[r2SCAN] N at the Au Σ11 (113) symmetric tilt GB with [1-10] tilt axis (fcc), areal solute density 1/0.71 nm⁻² (remark: not checked against measurements): ΔE_seg,FS of an interstitial solute from bulk Au, no solute repositioning after cleavage (negative if bound) = -0.83 eV